formula & system & functional & remark & result \\
\hline
the aqueous cleavage of the Si-N bond of Si(NH2)(OH)2-NHSiH3 (a cluster model of silicon nitride) by HF2⁻ with NH4⁺ & 3 further explicit waters, etchant at 1 mol/L, its parts already together, associative path & ωB97M-V/C-PCM//B3LYP-D4 & this method missed its lab check & Gibbs energy of the third intermediate relative to the separated reactants (adduct, 25 °C) 16.0 kJ/mol; Gibbs energy of the fourth transition state relative to the separated reactants (Si-N breaks, 25 °C) 19.2 kJ/mol; Gibbs energy of the product complex relative to the separated reactants (25 °C) -54.9 kJ/mol \\
oxidation of the Al–P bond in the AlP cluster model Al(OH)₂(H₂O)-PH₂ by H₂O₂ in aqueous solution & 3 further explicit waters, etchant at 1 mol/L, multistep oxidation & ωB97M-V/SMD//B3LYP-D4 & this method missed its lab check; includes the metal's uptake of water; the metal may hold too few waters & Gibbs energy of the third intermediate relative to the separated reactants (with the bond whole and a new group other than water on the metal, 25 °C) -46.8 kJ/mol; Gibbs energy of the product complex relative to the separated reactants (25 °C) -426.1 kJ/mol \\
aqueous-phase Ti–O bond breaking by the HF₂⁻ anion in titanium silicate modeled by the Ti(OSiH₃)₂(OH)-OSiH₃ cluster & 3 further explicit waters, etchant at 1 mol/L, a path on which the metal first binds the new group & ωB97M-V/C-PCM//B3LYP-D4 & this method missed its lab check; includes the metal's uptake of water; the metal may hold too few waters; forms with a further bridge, which can be much lower, were left out & Gibbs energy of the third intermediate relative to the separated reactants (with the bond whole and a new group other than water on the metal, 25 °C) -28.9 kJ/mol; Gibbs energy of the product complex relative to the separated reactants (25 °C) -32.8 kJ/mol \\
water-induced splitting of the Si–N linkage of Si(NHSiH₃)(NH₂)₂-NHSiH₃ (a molecular model of silicon nitride) in aqueous media & 3 further explicit waters, in pure water, associative path & LC-ωPBE-D3(BJ)/SMD//B3LYP-D4 & this method missed its lab check & Gibbs energy of the third intermediate relative to the separated reactants (adduct, 25 °C) 35.7 kJ/mol \\